First-principles data

the reaction COH* → CO* + H* on Al/Cu-terminated η2-CuAl(001) (axes b < c < a) by harmonic transition-state theory on rev-vdW-DF2 (remark: this method missed its lab check on barriers) -> log10 k<sub>fwd</sub> (s⁻¹) at 200 °C 6.8, log10 k<sub>fwd</sub> (s⁻¹) at 300 °C 7.9, log10 k<sub>fwd</sub> (s⁻¹) at 400 °C 8.7, log10 of the reverse rate coefficient in s⁻¹ per surface site at 300 °C, for unit coverages of the reacting species -1.4
cleavage of the Si–Si bond in the Si cluster model SiF<sub>3</sub>-SiH(SiH<sub>3</sub>)<sub>2</sub> by HF in water, 3 further explicit waters, etchant at 1 mol/L, associative path by LC-ωPBE-D3(BJ)/SMD//B3LYP-D4 (remark: this method missed its lab check; no saddle was found, so a constrained structure stands in for it) -> G<sub>rel</sub> of TS3 (forming Si···O bond, 2 H transfers, zero at separated reactants, 25 °C) 105.5 kJ/mol
hydroxylated m-HfO<sub>2</sub>(-111) surface (OH coverage: 2.3 nm⁻² terminal, 2.3 nm⁻² bridging), band of the Hf-O stretch of O bonded to three Hf and Si (mixed with the skeletal bend at Si bonded to two Cl, two O and Si; one mode per cell) at the reacting site after the step O-H* + Si2Cl6 → O-Si(SiCl3)Cl2* + HCl (SiCl3 = trichlorosilyl), 1.3 nm² cell by r²SCAN+rVV10 (remark: the product may have lower forms) -> average length of the stretching bonds 2.344 Å, longitudinal interatomic force constant (Cartesian IFC) of the bond 0.0 eV/Å²
InGaZnO4 [P2/m], vacancy of O, Ga and Zn ordered in rows, charge +1, spin 1/2, on the O site with 3 In and 1 Zn at a mean 2.12 Å, about Cs symmetry, nucleus: O with 2 Ga at 1.90 Å and 1 Zn at 1.94 Å, 3.21 Å from the atom with the most spin by PBEsol on HSE06 geometries (remark: this charge is never the stable one) -> Fermi contact hyperfine coupling a<sub>iso</sub> of ¹⁷O -26.1 MHz, anisotropic part b of the ¹⁷O hyperfine interaction (A∥ = a<sub>iso</sub> + 2b) -2.62 MHz, ¹⁷O NQCC 5.44 MHz, integrated spin magnetization in the atom's Voronoi volume 0.023 electrons
gaseous InOI, name: iodooxoindium by binary-encounter-Bethe (BEB) theory on G0W0 levels//ωB97X-D3(BJ) (remark: not checked against measurements) -> total electron ionization cross section at 70 eV 11.1 Å², total electron ionization cross section at 100 eV 10.7 Å², total electron ionization cross section at 200 eV 8.62 Å², total electron ionization cross section at 500 eV 5.19 Å², total electron ionization cross section at 1000 eV 3.19 Å²
p(2×2) buckled-dimer reconstruction of clean Si(100), band of the antisymmetric C-H stretch of CH3 bonded to N (the higher in wavenumber of 2 such; 9 modes per cell) at the reacting site after the step HfCp(NMe2)3 → Hf(C5H5)(NMe2)2* + NMe2*, 1.2 nm² cell by r²SCAN+rVV10 (remark: the product may have lower forms) -> intensity-weighted band centre (harmonic) 3052 cm⁻¹, band position with Morse anharmonic correction 2914 cm⁻¹, harmonic vibrational frequency upon H-to-D isotopic substitution 2260 cm⁻¹
bare W(110), band of the C-C stretch of CH bonded to two C and W (mixed with the bend of CH bonded to two C and W; bend of CH bonded to two C and two W; the 3rd highest in wavenumber of 3 such; one mode per cell) at the reacting site after the step aniline → NHPh* + H* (aniline dissociates at a bond to H), 1.1 nm² cell by rev-vdW-DF2 (remark: the product may have lower forms) -> average length of the stretching bonds 1.456 Å
zinc-blende InP, Mg<sub>In</sub>–H<sub>i</sub> pair, charge 0, C3v symmetry, local vibrational mode: the 4th highest of 8, mostly of atoms other than the defect's H and Mg by DFT-r2SCAN (remark: the cell may be too small; may lie within the host's longitudinal optical band) -> fraction of the mode's kinetic energy on a P atom 2.46 Å from the defect's Mg atom (largest fraction among 3 such atoms) 0.13, mode KE fraction on one P at 2.46 Å from defect Mg (2nd highest of 3 values) 0.13, kinetic energy fraction of the mode localised on the 3rd largest contributor of the 3 P neighbours at 2.46 Å from the defect Mg 0.13, kinetic energy distribution (KED) fraction for one phosphorus atom in the vicinity of the defect 0.07